Computed values

formula & symmetry & method & modulus of rigidity (Hill average) [GPa] & Hill-averaged Young's modulus [GPa] & elastic stiffness coefficient c11 [GPa] & elastic stiffness coefficient c12 [GPa] & elastic stiffness coefficient c13 [GPa] \\
\hline
RbN3 & R-3m & PBEsol & 4.06 & 11.23 & 20.28 & 9.72 & 14.48 \\